Computed values

formula  space group  method  result
orthorhombic Mg6AlBi  Amm2  r2SCAN meta-GGA  mean atoms-in-molecules (AIM) charge on Al -2.28 e; mean atoms-in-molecules (AIM) charge on Bi -2.30 e
trigonal Ba3Pb2PaO9  P-3m1  r2SCAN meta-GGA  reflectance (λ = 450 nm) 22 %; reflectance (λ = 550 nm) 17 %; reflectance (λ = 633 nm) 15 %; reflectance (λ = 650 nm) 14 %
orthorhombic ScZr2Fe  Imm2  r2SCAN meta-GGA  principal component of the electric field gradient at the scandium site 3.53 ×10²¹ V/m²; η of the EFG at Sc 0.19; abs(C_Q) for Sc 18.8 MHz; highest pure quadrupole resonance frequency of scandium 4.01 MHz; principal component of the electric field gradient at the iron site 2.06 ×10²¹ V/m²; η of the EFG at Fe 0.69
tetragonal KLiMnSe2  I-4m2  r2SCAN shifted to the HSE06 gap  absorption threshold for vertical transitions at α = 1 μm⁻¹ 3.39 eV; calculated blueshift of the absorption onset from the bandgap 0.39 eV; absorption threshold for vertical transitions at α = 10 μm⁻¹ 3.73 eV; direct optical absorption coefficient α at λ = 589 nm 0.00 per μm; ideal solar conversion efficiency of a 0.5 micron thick PV cell without phonon-assisted absorption 1.4 %
trigonal PbSnTeO6  P-31c  HSE06 hybrid DFT  calculated band gap 3.24 eV
monoclinic SrGa2Br4  C2/m  r2SCAN+rVV10  E_f -1.28 eV atom⁻¹
Ca3La2UP6  C2/m  r2SCAN+rVV10  valence-band hole effective mass at an angle of 5° to the reciprocal axis a* 0.81 m_e; m_h* along b 1.3 m_e; hole eff. mass (5° from c) 1.6 m_e
SrLaAu2  Fm-3m  r2SCAN meta-GGA  E_f -0.81 eV atom⁻¹